DFT results

crystal; symmetry; system; method; remark; hole effective mass (harmonic mean over directions) [m0]
orthorhombic tridymite (silicon(IV) oxide); C2221, orthorhombic; under +3.6% shear between [001] and [100]; r²SCAN; doubtful; 3.058
C8H6N2S6; P21/c, monoclinic; pressurized to 1 GPa; rVV10; -; 0.874
LaLiCdAs2; P3m1; +0.75% biaxial strain in the (0001) plane; mTASK; -; 0.297
2H-YCuO2; P63/mmc; +1.2% biaxial strain in the (10-10) plane; LAK; doubtful; 3.926
SnGe4Te5; Cm; +2% uniaxial strain along [100], other dimensions held; mBJ; -; 0.076
cubic pyrochlore calcium pyrotantalate; -; -1% axial strain in the [110] direction; MVS; -; 1.767
Rb2TeCl4Br2; I4/mmm; -; optB88-vdW; -; 1.337
orthorhombic lanthanum orthotantalate; -; -; r²SCAN+rVV10; doubtful; 2.538